Simulation summary

bare NiAl(110), ordered monolayer of the thiol C2H6S (R-SH → RS* + ½ H2, R = ethyl), 4.33 molecules per nm², 1 per cell
functional: rev-vdW-DF2
remark: this kind of calculation missed its lab check
adlayer thickness from the outermost atom of the uncoated surface to that of the adsorbates, disregarding hydrogen: 3.6 angstrom